Calculated properties

[GGA-PBEsol] CuCdAs (P6₃mc, No. 186), constrained to the CuZnAs lattice: density of states N(E) averaged over approximately EF ± 0.2 eV = 0.076 states/eV per atom
[GGA-PBEsol] NbAgCo₃Ni (R3m, No. 160): density of states N(E) averaged over approximately EF ± 0.2 eV = 1.068 states/eV per atom, spin polarization near the Fermi level = -43.89 %, max. atomic spin moment ms = 0.872 μ_B